Computed values

1. cubic perovskite SrFeO3 [Pm-3m], B substituting for O, 1 in 24: r2SCAN+rVV10 density of states within about 0.4 eV of the Fermi level 0.149 states/eV per atom, spin polarisation near the Fermi level -3.91 %, net spin moment of the cell 36.72 μB, largest spin moment on one atom 3.855 μB
2. RuPd7 [Fm-3m], Mo substituting for Ru, 1 in 4: DFT-LDA (remark: doubtful) density of states within about 0.4 eV of the Fermi level 1.527 states/eV per atom
3. FeCoNi2B2 [Cm, #8]: HISS density of states within about 0.4 eV of the Fermi level 0.173 states/eV per atom, spin polarisation near the Fermi level 31.35 %, largest spin moment on one atom 3.036 μB
4. SrLaAl2O6 [P4/mmm, #123]: r2SCAN meta-GGA density of states within about 0.4 eV of the Fermi level 0.577 states/eV per atom
5. CuFeCoGe2 [P2/c, #13]: HSEsol density of states within about 0.4 eV of the Fermi level 0.281 states/eV per atom
6. Ge4SiC [I-4m2, #119]: OFR2 density of states within about 0.4 eV of the Fermi level 0.090 states/eV per atom
7. MgNi2O4 [Cmcm, #63]: r2SCAN meta-GGA density of states within about 0.4 eV of the Fermi level 0.217 states/eV per atom, spin polarisation near the Fermi level 98.04 %, largest spin moment on one atom 0.947 μB
8. Nb5Ir4Rh [P4/mmm, #123]: r2SCAN+SOC density of states within about 0.4 eV of the Fermi level 0.810 states/eV per atom
9. Ta5Ni4P4 [P-1, #2]: DFT (PBEsol) density of states within about 0.4 eV of the Fermi level 0.407 states/eV per atom
10. Ba2MgSbO6 [Fm-3m, #225]: r2SCAN meta-GGA density of states within about 0.4 eV of the Fermi level 0.665 states/eV per atom
11. Ti3Ta2Nb2Ru7 [Pm]: r2SCAN meta-GGA density of states within about 0.4 eV of the Fermi level 0.511 states/eV per atom
12. YScB4 [P6/mmm, #191], neutral Y-on-Sc antisite, 24-atom supercell: DFT-LDA density of states within about 0.4 eV of the Fermi level 0.327 states/eV per atom
13. TaNb2MoS8 [P1, #1], Sb incorporated on the Nb sublattice (site 2 of 2), site fraction 1/4: r2SCAN+rVV10 density of states within about 0.4 eV of the Fermi level 0.449 states/eV per atom
14. Fe3ZnAl4 [P4/mmm]: TM (remark: doubtful) density of states within about 0.4 eV of the Fermi level 0.669 states/eV per atom, spin polarisation near the Fermi level 4.76 %, largest spin moment on one atom 2.010 μB
15. β-niobium hemicarbide, N incorporated on the C sublattice (site 2 of 2), site fraction 1/9: HSE06 hybrid DFT density of states within about 0.4 eV of the Fermi level 0.302 states/eV per atom
16. HfTi4Al2C3 [R3m, #160], Si incorporated on the Al sublattice (next to 6 Al, 3 Hf and 3 Ti), site fraction 1/8: DFT (PBEsol) density of states within about 0.4 eV of the Fermi level 0.332 states/eV per atom